Computed values

Within rev-vdW-DF2//r2SCAN+rVV10, the reaction [C2H6N]* + Mo(CO)6 → [C2H6N]Mo(CO)5* + CO at a full inhibitor layer of bis(dimethylamino)dimethylsilane (bound by SiMe2(NMe2)2 → SiC4H12N* + C2H6N*; 1.1 per nm²) on bare TiN(100) (1.78 nm² cell) (remark: not checked against measurements; other bonds change too) is found to have a reaction energy (from the separated reactants to the adsorbed products) of -0.24 eV and a reaction energy (from the separated reactants to the separated products) of 0.79 eV.
Within rev-vdW-DF2//r2SCAN+rVV10, the reaction Mo(MeCp)(CO)2(NO) → Mo(MeCp)(CO)(NO)* + CO* (Mo(MeCp)(CO)2(NO) = dicarbonyl(methylcyclopentadienyl)(nitrosyl)molybdenum) at a full inhibitor layer of butanethiol (bound by BuSH → C4H9S* + ½ H2; 6.1 per nm²) on clean (110) facet of W (slab cell with a surface area of 1.48 nm²) (remark: not checked against measurements; the inhibitors move aside, over an unknown barrier; the top may be a constrained point on the way into the layer) is found to have a transition-state energy (relative to the separated reactants) of 5.13 eV and a shift of the transition-state energy by the inhibitor (inhibited less uninhibited surface, each at its best site) of 10.92 eV.